First-principles data

DFT (PBEsol) gives TlCrF<sub>6</sub> in R-3 (-0.75% biaxial strain in the (0001) plane) a perpendicular strain ε<sub>⊥</sub> along the (0001) normal of 0.588 %.